Simulation summary

We ran PBE+D3(BJ) on Bi2Sb2Se3Te3 (space group Cm) (at 1.5 GPa) and found that its lowest zone-centre optic mode frequency (negative when imaginary) is 34.36 cm⁻¹.
We ran DFT (PBEsol) on zirconium silicate (ZrSiO4) (space group F-43m) and found that its average electron effective mass is 0.67 m0.
We ran DFT (PBEsol) on MoFeIr2B2 (space group Pmn21) (-1% biaxial strain in the (010) plane) and found that its longest center-to-vertex distance in the Ir coordination polyhedron is 2.301 angstrom and its strain perpendicular to the (010) plane is 1.332 %.
We ran PET-OMAD-S+D3(BJ) (machine-learned potential) on Cu2InAlO4 (space group P-3m1) (-2% biaxial strain in the (10-10) plane) and found that its lowest zone-centre optic mode frequency (negative when imaginary) is 20.41 cm⁻¹.
We ran DFT (PBEsol) on Sr2TiZrO6 (space group I4/m) and found that its calculated band-gap energy is 2.67 eV.
We ran DFT (PBEsol) on TiFeO3 (space group R3c) (+1% biaxial strain in the (0001) plane) and found that its max. atomic spin moment ms is 3.393 Bohr magnetons. When unstrained TiFeO3 (R-3) is measured, the ordered moment is 4 μB (for Fe, approximate, neutron diffraction).
We ran DFT (r2SCAN) on HfNbAlC (space group P-3m1) (+1.5% uniaxial strain along [0001]) and found that its cell length a is 3.174 angstrom, its cell parameter along the c axis is 14.33 angstrom, its density ρ is 8.247 g/cm³, its mean NN distance is 2.392 angstrom, its shortest Hf–neighbor distance in the first coordination shell is 2.235 angstrom and its longest center-to-vertex distance in the Hf coordination polyhedron is 2.235 angstrom.
When Zr3S4 (space group Cmmm) is calculated with PET-OMat-S (machine-learned potential), the volume is 19.6 Å^3/atom.